Computed values

Calculations on the reaction SiH4* → SiH3* + H* on Rh(211) precovered with 5.6 Cl per nm² (1.07 nm² cell) with harmonic transition-state theory on RPBE//rev-vdW-DF2 (remark: an adsorbed state may be short-lived; no saddle, as the path falls straight to the products) yield a log10(k_rev/s⁻¹) at 300 °C, per site at unit coverages of -3.2.
With harmonic transition-state theory on optB88-vdW//rev-vdW-DF2, we obtain for the reaction HI* → H* + I* on Ru(0001) precovered with 1.3 dmpd per nm² (1.59 nm² cell, dmpd: 2,4-dimethylpentadienyl) (remark: the same calculation in rev-vdW-DF2 missed its lab check on clean surfaces' barriers; the saddle is mainly another motion than the bond's breaking) a log10(k_rev/s⁻¹) at 300 °C, per site at unit coverages of -7.6.
Calculations on the decomposition of surface-bound CH3CH2I to surface-bound CH3CHI and H on Mo(110) with 10.7 coadsorbed F atoms per nm² (simulation cell of 1.12 nm² in the surface plane) with harmonic transition-state theory on RPBE//rev-vdW-DF2 (remark: the layer rearranges into a higher form than its reference, and a lower one may exist; an adsorbed state may be short-lived; the layer has a lower arrangement that the search missed) yield a log10(k_rev/s⁻¹) at 300 °C, per site at unit coverages of 3.5.